Calculations on an interstitial hydrogen atom adjacent to an interstitial hydrogen atom in romarchite (SnO) (charge 0, atom: O with 4 Sn at 2.19 to 2.25 Å, 2.3 Å from the defect) with PBEsol ΔSCF on r²SCAN geometries (remark: such values missed their lab check) yield a ΔE_B(O 1s) relative to the perfect crystal of -0.08 eV. Calculations on boron incorporated on the silicon sublattice adjacent to carbon incorporated on the oxygen sublattice in α-quartz SiO2 (charge 0, C1 symmetry, local vibrational mode: the 3rd highest of 3, in a phonon gap) with PBEsol at r²SCAN's lattice (remark: its lab check passed, but had no case like this; may lie within the host's longitudinal optical band) yield a harm. freq. of 872 cm^-1.